Calculated properties

GGA-PBEsol gives In4Te2SeS (space group Fmm2) (-1% biaxial strain in the (010) plane) a longest Se–X distance (X = first-shell neighbor) of 2.633 Å and an out-of-plane strain normal to (010) of 0.678 %.